trigonal TiSiC₂ [P3m1, #156] (+1.6% equibiaxial strain in (11-20), other strain components zero) was studied in MACE-MPA-0 (machine-learned potential), where its lowest optical phonon at the zone centre (negative if imaginary) equals 187.8 cm⁻¹. hexagonal RbGe₂AsBr₂ [P-6m2, #187] was studied in DFT-PBEsol, where its bulk modulus equals 36 GPa.